Simulation summary

near-interface N vacancy in SiO2/GaN(1-100), 6.2 Å into the GaN from interface 1, site bonded to 4 Ga by r²SCAN (remark: one site in one model; shallow levels aren't counted) -> lowest-energy charge state with the Fermi level at the GaN valence band edge 1 e, stable defect charge state at E_F = E_C of GaN 0.00 e